Calculations on the (110) face of palladium (slab thickness = 9.6 Å) with PBEsol (remark: doubtful: the average over energy may be far from the value at the Fermi level itself, and can even change the other way) yield a D(E) averaged from about 0.2 eV below to about 0.2 eV above EF of 2.277 states/eV per atom. Calculations on the (100) surface of VNbO4 in I-4m2 (7.7 Å film) with PBEsol yield an electron work function of 4.44 eV. With PBEsol, we obtain for a neutral germanium vacancy in GeSi2O6 in #5 (36-atom supercell) a total spin moment per cell of 4 μB. Calculations on the (100) face of Ga2PAs in #115 (slab thickness = 5.9 Å) with PBEsol+D3 yield an E_vac − E_VBM of 5.03 eV.